Task: estimate the r2SCAN meta-GGA result for ScPd₄ZnInGa (space group Immm, orthorhombic).
Answer: average distance from In to its 8 nearest neighbors 2.777 angstrom

Task: estimate the r2SCAN meta-GGA result for Mo2InGaO8 (space group C2).
Answer: average distance from In to its 8 nearest neighbors 2.324 angstrom and average distance from Ga to its 8 nearest neighbors 2.252 angstrom

Q: What does DFT (PBEsol) give for Al₁₁InSb₁₂ (space group Cm, monoclinic)?
A: The average distance from In to its 8 nearest neighbors is 3.044 angstrom and the average distance from Al to its 8 nearest neighbors is 3.012 angstrom.

Task: estimate the r2SCAN meta-GGA result for Y8InGa3O2 (space group Pm).
Answer: average distance from In to its 8 nearest neighbors 3.194 angstrom and average distance from Ga to its 8 nearest neighbors 3.170 angstrom